Computed values

[HSE06@PBE] GeSiN2O (Cm), C on the N site (next to 2 Ge and 1 Si), 1 out of 12 (remark: doubtful): computed widest gap near the Fermi level = 2.727 eV
[PBE0] RbNaH2O2 (Pm), F on the O site (5-fold site), 25% F-doped, at a (001) biaxial strain of +1% (ordered structure's axes): computed widest gap near the Fermi level = 2.155 eV, computed gap between filled and empty levels = 0.755 eV, net spin moment of the cell = 1 μB, largest spin moment on one atom = 0.049 μB
[r2SCAN meta-GGA] MgH2O2, freestanding sheet: computed widest gap near the Fermi level = 4.040 eV, computed gap between filled and empty levels = 4.040 eV
[PBE0@PBE] Al2PAs (R3m), neutral P-on-As antisite, 52-atom cell: computed widest gap near the Fermi level = 2.956 eV, computed gap between filled and empty levels = 2.956 eV